Computed values

Within r²SCAN, LaYOs4 in F-43m is found to have a D(E) averaged from about 0.4 eV below to about 0.4 eV above EF of 1.028 states/eV per atom.